Computed values

At the PET-OMat-S (machine-learned potential) level, a neutral missing In atom (v_In) in InGa₂AlO₆ (indium gallium aluminum oxide) (R3) (40-atom cell, from the pure elements) shows an E_f of 7.34 eV.

According to PBE+rVV10L, a neutral missing Ti atom (v_Ti) in TiWBSe (P6̄m2) (32-atom cell, from the pure elements) (remark: doubtful: it includes the strain energy of another functional's geometry) has an E_f of 3.90 eV.

At the DFT (PBE) level, a neutral missing Al atom (v_Al) (site 2 of 4) in WPt₆Al₆ intermetallic (Cm) (26-atom cell, from the pure elements) (remark: doubtful: it includes the strain energy of another functional's geometry) shows an E_f of 2.38 eV.

At the PET-OMat-S (machine-learned potential) level, a neutral missing N atom (v_N) (next to 3 Ga and 1 In) in InGaAlN₃ (indium gallium aluminum nitride) (P3m1) (24-atom cell, from the pure elements) shows an E_f of 2.19 eV.

According to DFT-LDA, a neutral missing Ge atom (v_Ge) (next to 3 Se and 3 Te) in SnGe₂SeTe₂ (P3m1) (24-atom cell, from the pure elements) has an E_f of 0.49 eV.

According to DFT (PBE), a neutral In-on-Bi antisite in a sheet of BiInSe3 (35-atom cell, from the pure elements) (remark: doubtful: it includes the strain energy of another functional's geometry) has an E_f of -0.39 eV.

At the PBE+D3 level, a neutral Sn vacancy (site 2 of 2) in MgCdSn2O6 (R3) (40-atom cell, from the pure elements) (remark: doubtful: it includes the strain energy of another functional's geometry) shows an E_f of 10.65 eV.

At the DFT (PBEsol) level, neutral antisite Pt on the Pd sublattice (Pt_Pd) in Ir₂PtPdSi₄ (iridium platinum palladium silicide) (Pm) (32-atom cell, from the pure elements) shows an E_f of -0.31 eV.